magnesium hafnium oxide MgHf2O5 (Cmcm, orthorhombic), (001) slab, film 10.4 angstroms in thickness / HSE06@PBE / CBM depth below vacuum 1.50 eV
radium silver tin sulfide RaAg2SnS4 (I222, orthorhombic), (010) slab, film 14.5 angstroms in thickness / DFT-PBEsol / CBM depth below vacuum 4.17 eV